First-principles data

the (010) La2CoAg surface [P21/m] (film thickness 11.1 Å) was studied in DFT-PBEsol, where its density of states within about 0.2 eV of the Fermi level equals 0.951 states/eV per atom.